{"compound": "ThPtSn", "space_group": "F-43m", "method": "r²SCAN", "average atomic basin volume of thorium from Bader analysis [Å3]": 23.4, "average atomic basin volume of platinum from Bader analysis [Å3]": 27.7, "average atomic basin volume of tin from Bader analysis [Å3]": 27.4}
{"compound": "Co2Sc3B2N3", "space_group": "I4/mmm", "method": "r²SCAN", "unscreened Drude plasma energy [eV]": 3.01, "minimum Drude plasma frequency over polarization directions [eV]": 2.28, "lowest bulk plasmon energy [eV]": 11.82, "αs (opaque sample) [%]": 57, "visible light transmission (VLT) through a 10 nm film [%]": 37, "spectral extent of optical hyperbolicity [eV]": 0.00}
{"compound": "SnTaTi6", "space_group": "Amm2", "method": "r²SCAN", "bulk resistivity times mean free path along the axis where the product is largest [×10⁻¹⁶ Ω m²]": 25.4}
{"compound": "Ga6Ni6Zr", "space_group": "Immm", "method": "r²SCAN", "Zr atomic magnetic moment μ(Zr) [μB]": 0.04}
{"compound": "CCo6Zr2", "space_group": "Fm-3m", "method": "r²SCAN", "electric field gradient Vzz at Zr [×10²¹ V/m²]": 0.00, "electric field gradient Vzz at Co [×10²¹ V/m²]": 1.02, "electric field gradient asymmetry η at the cobalt nucleus": 0.00, "Co NQCC (absolute value) [MHz]": 10.3, "frequency of the uppermost Co NQR line [MHz]": 2.21, "electric field gradient Vzz at C [×10²¹ V/m²]": 0.00}
{"compound": "F3In", "space_group": "Cmcm", "method": "r²SCAN", "electron effective mass me* along the c direction [m0]": 0.52, "electron effective mass along the a axis [m0]": 0.53, "electron effective mass along [010] [m0]": 0.55}
{"compound": "Ho6NpO12", "space_group": "R-3", "method": "r²SCAN", "electron effective mass for density of states calculations [m0]": 24, "effective density of states in the conduction band at room temperature [cm^-3]": 3e+21, "energy difference from the first conduction band to the next with the same spin [eV]": 0.00, "E_CBM(opposite spin) − E_CBM [eV]": 0.08, "mh* (DOS) [m0]": 17, "valence band effective density of states Nv at room temperature [cm^-3]": 1.8e+21}
{"compound": "Ca2Cu2Ni", "space_group": "Immm", "method": "r²SCAN", "elastic modulus c11 [GPa]": 118, "elastic modulus c12 [GPa]": 60.6, "elastic modulus c13 [GPa]": 35.8, "elastic modulus c22 [GPa]": 101, "elastic modulus c23 [GPa]": 34.9, "elastic modulus c33 [GPa]": 85.0}
{"compound": "Cl4Fr2Pb", "space_group": "I4/mmm", "method": "r²SCAN with spin–orbit coupling", "band gap Eg including spin-orbit coupling (r2SCAN) [eV]": 2.00}
{"compound": "LaNi6As4", "space_group": "P-6m2", "method": "r²SCAN", "bulk resistivity times mean free path along the axis where the product is largest [×10⁻¹⁶ Ω m²]": 23.6}
{"compound": "CuGeTm", "space_group": "P6_3/mmc", "method": "r²SCAN", "heat of formation [eV atom⁻¹]": -0.75}
{"compound": "FePd5S", "space_group": "P4/mmm", "method": "r²SCAN", "max. atomic-sphere spin moment ms [μB]": 3.64}